DFT results

When Zr2Ti4TaMoGe4 (space group I4mm) is calculated with AM05, the average DOS within approximately ±0.4 eV of the Fermi level is 0.716 states/eV per atom.
We ran PET-MAD-S 1.6+D3(BJ) (machine-learned potential) on rhombohedral ordered Cd0.4Hg0.6Se (space group R3m, rhombohedral) and found that its E_form is -0.44 eV per atom.
We ran rMS-RPBEl on cubic Ba2CaMnO6 (space group Fm-3m, cubic) and found that its total magnetic moment per atom is 0.10 μ_B/atom.
When rhombohedral Ca2HfBiO6 (space group R3, rhombohedral) (+2% uniaxial strain parallel to [1-100]) is calculated with r2SCAN meta-GGA, the average strain perpendicular to the loading direction is -0.688 %.
We ran r2SCAN meta-GGA on tetragonal Cs4KCuO2Te (space group P4/mmm, tetragonal) and found that its arithmetic mean of the Voigt and Reuss shear moduli is 7.36 GPa, its Hill-averaged Young's modulus is 19.68 GPa, its C11 is 35.63 GPa, its C12 is 8.46 GPa and its C13 is 13.64 GPa.
We ran DFT (PBEsol) on cubic MgTaCo2 (space group Fm-3m, cubic) and found that its frequency of the lowest Γ-point optical mode (negative values denote imaginary frequencies) is 187.6 cm^-1, its spectral reflectance at 589 nm is 58.29 %, its refractive index n (λ = 589 nm) is 4.291, its extinction coefficient at 589 nm is 3.627, its refractive index n (λ = 193 nm) is 1.036 and its extinction coefficient at 193 nm is 1.750.
We ran evGW@r2SCAN on RbBrCl2 (space group R-3m) (+2% biaxial strain in the (0001) plane) and found that its computed band gap is 6.22 eV.
We ran r2SCAN+D3(BJ) on trigonal W2TaS2Se2Te2 (space group P3m1, trigonal) and found that its density is 8.658 g/cc, its mean nearest-neighbour distance is 2.586 Å, its unit-cell edge length a is 3.308 Å, its cell length c is 20.76 Å and its average Ta-site bond length (6 nearest neighbors) is 2.788 Å.
We ran DFT (PBEsol) on rhombohedral Ga3Al2N4P (space group R3m, rhombohedral) (+2.4% uniaxial strain parallel to [0001]) and found that its average DOS within approximately ±0.2 eV of the Fermi level is 0.122 states/eV per atom, its total energy per atom referenced to zero strain is 6.557 meV/atom and its axial stress under uniaxial loading (tensile positive) is 6.244 GPa.
When trigonal ordered GaSe0.625S0.375 (space group P3m1, trigonal) (biaxial ε∥ = +1%, (0001) plane) is calculated with r2SCAN+D3(BJ), the strain along the (0001) plane normal is -0.594 %.
We ran HSE06 hybrid DFT on orthorhombic Co2InAg3Ru4 (space group Amm2, orthorhombic) and found that its total magnetic moment per atom is 1.17 μ_B/atom.
When brownmillerite Sr2In2O5 is calculated with MN12-SX, the computed Eg^dir is 1.688 eV.
When tetragonal MoCo4Al5 (space group P4/mmm, tetragonal) (biaxial ε∥ = -2.4%, (001) plane) is calculated with optPBE-vdW, the average volume per atom is 12.3 A^3/atom.
When tetragonal Hg4GeSTe4 (space group I4mm, tetragonal) is calculated with DFT (PBEsol), the E_form is -0.08 eV per atom.
When tetragonal Hf4AgIn3 (space group I4/mmm, tetragonal) (biaxial ε∥ = +1%, (100) plane) is calculated with DFT (PBEsol), the average volume per atom is 20.4 A^3/atom.
When hydrogen bromide phase III (biaxial ε∥ = +2.4%, (001) plane) is calculated with rev-vdW-DF2, the hole effective mass (harmonic mean over directions) is 1.267 m_0, the total energy per atom referenced to zero strain is 0.504 meV/atom and the half-trace of the in-plane stress tensor (compression negative) is 0.212 GPa.